Calculated properties

Formula	Symmetry	Functional	Theoretical bandgap [eV]
Fe3Ir4	I4/mmm	PBEsol+DMFT	0.00